Within DFT-HSE06, NiCoMnF<sub>6</sub> (P4<sub>2</sub>nm) is found to have a computed band-gap energy of 4.9 eV.